Computed values

TaPt2 in I4/mmm, tetragonal, (110) facet, 11.9 Å slab / r²SCAN / surface energy σ 1.93 J/m²